RbCr(C₂O₄)₂·2H₂O (C2/m, No. 12) was studied in r²SCAN+U, where its distance to the convex hull equals 46 meV/atom and its mass density equals 2.37 g/cc. Ba₈AgAs₅ (I4̄, No. 82) was studied in r²SCAN+rVV10, where its E(VB) − E(VB−1) equals 0.01 eV. Within HSE06, Sc2S3 (Fddd) is found to have a theoretical minimum direct energy gap of 2.02 eV and a theoretical Eg^SOC of 1.96 eV. In the lab, it shows a band gap of 2.8 eV. Mg₄Ni (I4/m, No. 87) was studied in r2SCAN, where its Ni quadrupolar coupling constant CQ (absolute value) equals 6.22 MHz and its Ni NQR frequency ν_NQR (highest line) equals 3.11 MHz.